First-principles data

| Formula | Symmetry | System | Method | Remark | E_vac − E_CBM [eV] |
|---|---|---|---|---|---|
| Li9BiSb2(001) | Immm | 13.9 Å thin film | LAK | - | 2.66 |
| Hf2VSnSe8 | P2/m | 2D slab, 1 layer thick | HSE06+D3(BJ) | not the ground state; doubtful | 5.42 |
| Ge2SnF8 | C2/m | 2D slab, thickness of 3 layers | vdW-DF3-opt2 | - | 3.90 |
| TaGaOCl4 | - | Br dopant on a Cl site in a sheet, substitution level 1/16 | HLE17 | - | 6.65 |
| Sr3V2O8(100) | C2 | 4.4 Å thin film | PBEsol | - | 1.71 |
| BiSeBr | - | neutral Se vacancy in a sheet, simulation box of 36 atoms | r2SCAN | doubtful | 4.46 |
| Li2ZnSiS4(100) | I-4 | 5.5 Å thin film | r2SCAN | - | 2.80 |
| Zn3S2Te | P3m1 | (11-20) surface, 7.9 Å film | r2SCAN | - | 3.37 |
| FrKI2(10-10) | R-3m | 12.0 Å thin film | r2SCAN | - | 1.70 |
| KTe(11-20) | P6_3/mmc | 11.1 Å thin film | LDA | - | 3.05 |
| K5AuCl4(100) | C2/m | 12.9 Å thin film | HSE06 | - | 0.89 |
| NaH3O2 | Pbca | 2D slab, 1 layer thick | r²SCAN+D3(BJ)-ATM | - | 0.93 |
| RbMgBi | P4/nmm | (100) surface, 7.4 Å film | LDA | - | 3.38 |
| RbNa2Bi(110) | Fm-3m | 14.1 Å thin film | r2SCAN | - | 2.75 |
| double perovskite Ca2MgWO6(010) | - | 11.1 Å thin film | PBEsol | - | 3.42 |
| Zr3Se4Te2 | - | S dopant on a Te site in a sheet, 16.7% S doping | TASK | - | 4.69 |